First-principles data

HISS gives aluminum vacancy (V_Al) in the vicinity of the Al2O3/Al0.25Ga0.75N(0001) interface (Al0.25Ga0.75N side of interface 1, the Ga-face (0001) of Al0.25Ga0.75N facing Al2O3, 3.4 Å in, 4 N neighbours) (remark: one site in one model; the same calculation in HSE06 missed its lab check) an effective correlation energy U_eff at charge state -1 of 0.52 eV and an effective correlation energy U_eff at charge state -2 of 0.64 eV.
ωB97X-D3(BJ) gives the homogeneous gas-phase protolytic reaction between WOCl4 and HBr producing WOBrCl3 and HCl a length of the new tungsten–bromine bond in the first reaction product of 2.43 Å, a Mayer bond order (MBO) of the newly formed W–Br bond in the first product of 1.09, a net atomic charge of W in the first product by Hirshfeld partitioning of 0.66 e, a r(H–Cl) for the bond formed in the second product of 1.28 Å and a MBO of the newly formed H–Cl bond in product 2 of 0.99.
optB88-vdW//rev-vdW-DF2 gives the step CH3OH* → CH2OH* + H* on hfac-precovered Ru(0001) (1.3 hfac/nm²) (1.59 nm² cell, hfac: hexafluoroacetylacetonate) (remark: the same calculation in rev-vdW-DF2 missed its lab check on clean surfaces' barriers) an activation barrier relative to the adsorbed reactant of 0.88 eV and a reverse activation barrier from the separately adsorbed products of 0.89 eV.
r2SCAN+rVV10 gives ferroelectric t-PbTiO3(001) (P4mm) between (001)-oriented gold plates with no voltage across them (16 cation planes thick, ending in TiO2 below and PbO above, fcc Au strained to fit the film, abrupt single-domain model, polarized toward the top interface, reached by spontaneous reversal from the opposite polarity, at the interface that the polarization points toward) (remark: not checked against measurements; the electrode is strained by up to 5.7%; the film reconstructed here) an areal density of Pb(film)–Au(electrode) contacts of 6.6 per nm², a minimum d(Pb–Au) across the interface (film Pb, electrode Au) of 2.80 Å and a mean contact distance between the film's lead and the electrode's gold atoms of 2.80 Å.